First-principles data

| Formula | Space group | Case | Theory | Ionization potential [eV] |
|---|---|---|---|---|
| LaBiO<sub>4</sub> (lanthanum bismuth oxide) | C2/c | (001) surface, 4.1 Å film | HSE06 | 6.77 |
| ZnPS<sub>3</sub> | - | cadmium incorporated on the zinc sublattice in a sheet, 1 in 6 | LDA | 6.46 |
| LiNbO2 | R3m | (11-20) surface, 10.1 Å film | TASK | 2.57 |
| K<sub>2</sub>CdSnS<sub>4</sub> (potassium cadmium tin sulfide) | I-42m | (001) surface, 13.4 Å film | r²SCAN | 6.11 |